{"compound": "Hg4Cd2S3Se3", "space_group": "P3m1, #156", "system": "+3.6% biaxial strain in the (0001) plane", "method": "PET-OMat-S (machine-learned potential)", "energy difference ΔE with respect to the unstrained lattice [meV/atom]": 17.68, "average in-plane stress (tensile positive) [GPa]": 2.631}